* HgPb2Sr4 (10-11) surface in R-3m, rhombohedral, 9.6-Å-thick slab: rev-vdW-DF2 (remark: doubtful: it includes the strain energy of another functional's geometry) surface formation energy 0.77 J/m^2
* AgCoRu6 in P4/mmm, tetragonal, neutral antisite Ag on the Co sublattice (Ag_{Co}), 32-atom supercell: optB88-vdW average DOS within approximately ±0.4 eV of the Fermi level 1.387 states/eV per atom
* CuO4Zn3 in Pm-3m, cubic: LDA+U (remark: doubtful: it includes the strain energy of another functional's geometry) mixing enthalpy with respect to Fm-3m ZnO and Fm-3m CuO -0.980 meV per atom
* AlCu2IrSc4 (10-10) surface in R-3m, rhombohedral, 6.6-Å-thick slab: r2SCAN+SOC work function Φ 3.51 eV
* hexagonal GaTe, Sn at the Te position (Sn_{Te}), 1 in every 16 substituted: r2SCAN+rVV10 (remark: doubtful: it includes the strain energy of another functional's geometry) energy of substitution 2.06 eV
* AlO3Si (10-10) surface in P-31m, trigonal, 8.2-Å-thick slab: r2SCAN+D4 surface formation energy 1.70 J/m^2
* Br2Sr2Te in R-3m, rhombohedral, sheet, 1-layer: r2SCAN meta-GGA electron affinity 2.76 eV
* Fe3Ni2Pt4 (100) surface in C2/m, monoclinic, 7.8-Å-thick slab: HSE12s (remark: doubtful) degree of spin polarisation around EF -20.33 %